Calculated properties

Crystal  Symmetry  Functional  Result
Ba2MnN3  Cmce  DFT (r2SCAN)  ΔH$_{f}$ -0.85 eV per atom
orthorhombic AlNaOSe  Pmc2$_{1}$  DFT (r2SCAN)  Al–O nearest-neighbor distance 1.75 Å; Al–Se nearest-neighbor distance 2.41 Å; Na–O nearest-neighbor distance 2.46 Å
HfTiCuAu  P4mm  DFT (r2SCAN)  Bader partial charge averaged over Hf sites 0.67 e; Bader partial charge averaged over Ti sites 1.06 e; Bader partial charge averaged over Cu sites -0.53 e; Bader partial charge averaged over Au sites -1.20 e
orthorhombic InMg$_{5}$Rh$_{6}$  Immm  DFT (r2SCAN)  per-atom electron population of the occupied Rh(4d) states 8.8; band center ε_4d − E$_{F}$ of occupied Rh states -1.78 eV; per-atom electron population of the occupied In(5s) states 1.2; band center ε_5s − E$_{F}$ of occupied In states -6.21 eV; per-atom electron population of the occupied In(5p) states 2.3; band center ε_5p − E$_{F}$ of occupied In states -3.24 eV
monoclinic BaCaCl$_{6}$Rb$_{2}$  P2$_{1}$/c  r²SCAN+rVV10 shifted to the HSE06 gap  threshold energy for direct absorption of 1 per micrometer 6.85 eV; theoretical optical absorption onset relative to E$_{g}$ 0.07 eV; threshold energy for direct absorption of 10 per micrometer 7.41 eV; direct absorption coefficient at 589 nm 0.00 per μm; η$_{max}$ of an ideal 0.5 μm thick solar cell (direct transitions only) 0.0 %
orthorhombic CoLa$_{2}$Zr  Pnma  DFT (r2SCAN)  Zr–Co nearest-neighbor distance 2.44 Å; La–Co nearest-neighbor distance 2.89 Å
monoclinic In$_{2}$Pt$_{5}$S$_{6}$  P2$_{1}$/c  DFT (r2SCAN)  hole mass 12° off the a-axis 0.12 m0; effective mass of holes in the b direction 0.36 m0; hole effective mass at 12° from the c* axis 0.47 m0
monoclinic CaCoF$_{5}$  P2$_{1}$/c  hybrid DFT (HSE06)  theoretical band gap 4.20 eV
tetragonal NiP$_{2}$Y  P4/nmm  DFT (r2SCAN)  unscreened Drude plasma energy 3.97 eV; smallest eigenvalue of the unscreened plasma frequency tensor 2.35 eV; lowest plasmon frequency 18.08 eV; solar absorptance at zero transmittance 41 %; T$_{vis}$ of a 10 nm film 32 %; width of the hyperbolic frequency range 0.00 eV
hexagonal In$_{3}$La$_{2}$Ru  P6$_{3}$/mmc  DFT (r2SCAN)  Ru quadrupolar coupling magnitude 47.6 MHz; highest pure quadrupole resonance frequency of ruthenium 14.3 MHz; V$_{zz}$ at the In nucleus -12.8 ×10²¹ V/m²; EFG asymmetry (In) 0.28; In quadrupolar coupling magnitude 240 MHz; highest pure quadrupole resonance frequency of indium 39.7 MHz
triclinic Co$_{6}$F$_{11}$O  P1  r²SCAN+U  energy above the hull (EAH) 24 meV per atom; crystallographic density D$_{x}$ 4.65 g cm⁻³
rhombohedral MgNY$_{3}$  R-3c  DFT (r2SCAN)  unscreened Drude plasma energy 1.02 eV; smallest eigenvalue of the unscreened plasma frequency tensor 0.93 eV; lowest plasmon frequency 7.53 eV; solar absorptance at zero transmittance 54 %; T$_{vis}$ of a 10 nm film 31 %; width of the hyperbolic frequency range 0.00 eV
orthorhombic BaGa$_{3}$Pd$_{2}$  Cmcm  DFT (r2SCAN)  bulk modulus 85 GPa
Sc6NiSn2  P-62m  DFT (r2SCAN)  per-atom electron population of the occupied Sc(3d) states 1.9; band center ε_3d − E$_{F}$ of occupied Sc states -1.44 eV; per-atom electron population of the occupied Ni(3d) states 8.8; band center ε_3d − E$_{F}$ of occupied Ni states -2.22 eV; per-atom electron population of the occupied Sn(5s) states 1.4; band center ε_5s − E$_{F}$ of occupied Sn states -7.83 eV
orthorhombic Al$_{2}$AuZr  Cmcm  DFT (r2SCAN)  Zr 4d contribution to N(E$_{F}$) in states per eV per Zr atom 1.35; Au 5d contribution to N(E$_{F}$) in states per eV per Au atom 0.15; Al 3p contribution to N(E$_{F}$) in states per eV per Al atom 0.26
Mg5InBi4  C2/m  r²SCAN+rVV10  ΔH$_{f}$ -0.20 eV per atom
cubic GaIr$_{2}$Ni  Fm-3m  DFT (r2SCAN)  reflectivity at 450 nm 57 %; reflectivity at 550 nm 57 %; reflectivity at 633 nm 59 %; reflectivity at 650 nm 58 %
La3AlC3  Pmma  r²SCAN+rVV10  real part of the relative permittivity at 633 nm -0.46; imaginary part of the relative permittivity at 633 nm 13
hexagonal InSe$_{2}$Ti  P-6m2  DFT (r2SCAN)  real part of the relative permittivity at 633 nm 2.0; imaginary part of the relative permittivity at 633 nm 12
tetragonal NbO$_{4}$Zr  I4$_{1}$md  DFT (r2SCAN)  volume-normalized absorption cross section of a small nanosphere in water (400–700 nm) 4.7 μm²/μm³; volume-normalized absorption cross section of a small nanosphere in water (700–1350 nm) 21 μm²/μm³
tetragonal MnPd$_{9}$Sc$_{2}$  P4/mmm  DFT (r2SCAN)  volume 15.4 Å^3/atom
orthorhombic NiPu  Cmcm  DFT (r2SCAN)  magnetization 1.65 T; electron spin polarisation at ε$_{F}$ 71 %
tetragonal RhRu$_{2}$Ti$_{3}$  P4/mmm  DFT (r2SCAN)  lightness (L*) 79; CIE a* 2; color parameter b* -4; C* value in CIELAB color space 4
Pu2OSeBr2  Pmc21  r²SCAN+rVV10  conduction-band effective mass 18.00 m0